formula, symmetry, functional, remark, mean electron effective mass [electron masses]
YInSc2N4, P4mm, TASK, -, 0.35
MoW2S5Se, Cm, LDA, doubtful, 0.62
LiAgIn2Te4, I-4, r²SCAN, -, 0.14
NaCuHgSnSSe3, P1, HISS+SOC, -, 0.15